Computed values

| Compound | Case | Method | Remark | Result |
|---|---|---|---|---|
| AlH2[CH3C(NCH3)2] adsorbed on Al/Ni-terminated NiAl(110) | Me-amd: N,N'-dimethylacetamidinate | rev-vdW-DF2 | - | C-C bond length of the adsorbed species 1.50 angstrom; r(Al–H) within the adsorbate 1.88 angstrom |
| Al(Me-amd)(CH3) adsorbed on Al-terminated θ-CuAl2(001) | Me-amd: N,N'-dimethylacetamidinate | rev-vdW-DF2 | - | C-C bond length of the adsorbed species 1.52 angstrom |
| Mo(C2H4)F5(ads) on Mo(110) | - | rev-vdW-DF2 | some starts fell apart, so it may be short-lived | C-C bond length of the adsorbed species 1.50 angstrom; longest Mo–F bond in the adsorbed species 2.10 angstrom |
| SiCl3OCH(CH3)2 adsorbed on the Si-terminated C54 TiSi2(111) surface | - | rev-vdW-DF2 | - | C-C bond length of the adsorbed species 1.52 angstrom; r(C–O) within the adsorbate 1.46 angstrom; r(O–Si) within the adsorbate 1.61 angstrom; longest Si–Cl bond in the adsorbed species 2.06 angstrom |
| CH3CH2CH3 adsorbate on Al3Ta(110), Al-terminated | - | rev-vdW-DF2 | - | C-C bond length of the adsorbed species 1.53 angstrom |
| Ru(Me-amd)2(CO)2 adsorbed on Ru(0001) precovered with 5.0 O per nm² | 1.59 nm² cell, Me-amd: N,N'-dimethylacetamidinate | rev-vdW-DF2 | - | C-C bond length of the adsorbed species 1.49 angstrom; r(Ru–C) within the adsorbate 2.04 angstrom; r(C–O) within the adsorbate 1.25 angstrom |
| CH3CNCH2 adsorbed on the Al/Rh-terminated RhAl(110) surface | - | rev-vdW-DF2 | - | C-C bond length of the adsorbed species 1.50 angstrom |
| CH3CH2CH3 adsorbed on the Al/Sc-terminated Al3Sc(111) surface | - | rev-vdW-DF2 | - | C-C bond length of the adsorbed species 1.53 angstrom |